{"compound": "gaseous InMe(nPr)", "system": "name: methyl(propyl)indium", "method": "ωB97M-V//ωB97X-D3(BJ)", "remark": "not checked against measurements", "vertical ionization energy [eV]": 6.65, "IE_ad [eV]": 5.66, "EA_vert [eV]": 0.79, "EA (adiabatic) [eV]": 1.24, "first VDE of the corresponding monoanion [eV]": 1.48}
{"compound": "diamond-cubic Ge", "space_group": "Fd-3m", "system": "Se on Ge's site, charge +1, 1 unpaired electron, no free-carrier scattering, 1e20 defects/cm³, 300 K, relaxation-time approximation", "method": "PBEsol (partly with r²SCAN force constants) + T-matrix and Boltzmann transport", "remark": "the same calculation in r2SCAN missed its lab check on dopants that give free carriers; leaves out scattering by the defect's spin or reorientation; from a small supercell, whose images affect the defect strongly; the host's gap nearly or wholly closes in this functional; sensitive to a small gap between the defect's levels", "phonon frequency at 50% thermal conductivity accumulation [THz]": 1.0, "phonon MFP Λ at κ_cum/κ_L = 50% [nm]": 580}
{"compound": "monoclinic P21/c HfO2 with 6.25% of the cation sites substituted by W and 3.12% left vacant for charge compensation", "system": "fully relaxed, single Hf29W2O64 SQS", "method": "r²SCAN+rVV10", "remark": "not checked against measurements", "B_H [GPa]": 179, "shear modulus (Voigt–Reuss–Hill average) [GPa]": 99}
{"compound": "adlayer of NH2 on the Si-terminated (011) surface of MnP-type RhSi (lattice parameters b < a < c)", "system": "surface cell area 1.58 nm²", "method": "optB88-vdW//rev-vdW-DF2", "remark": "not checked against measurements; the surface itself rearranges", "average formation energy per adsorbate with respect to NH3 and H2 gases, 7.6 adsorbates/nm² [eV]": -0.63, "average formation energy per adsorbate with respect to NH3 and H2 gases, 10.1 adsorbates/nm² [eV]": -0.43, "average formation energy per adsorbate with respect to NH3 and H2 gases, 12.6 adsorbates/nm² [eV]": -0.28, "average formation energy per adsorbate with respect to NH3 and H2 gases, 13.3 adsorbates/nm² [eV]": -0.24}